{"formula": "shorted capacitor of wurtzite Al0.67Sc0.33N (0001) on Al(111) and under Ru(0001)", "case": "8 cation planes thick, ordered alloy with zigzag chains of the rarer cation, fcc Al and hcp Ru strained to fit the film, abrupt single-domain model, polarized toward the top interface, at the interface that the polarization points toward", "xc": "r²SCAN+rVV10", "remark": "not checked against measurements; an electrode reconstructed", "interfacial Al–Ru contact density (Al in the film, Ru in the electrode) [per nm²]": 15.7, "d_min(Al_film–Ru_electrode) [Å]": 2.60, "mean contact distance d(Al_film–Ru_electrode) [Å]": 2.86, "interfacial Sc–Ru contact density (Sc in the film, Ru in the electrode) [per nm²]": 14.5, "d_min(Sc_film–Ru_electrode) [Å]": 2.76, "mean contact distance d(Sc_film–Ru_electrode) [Å]": 3.23}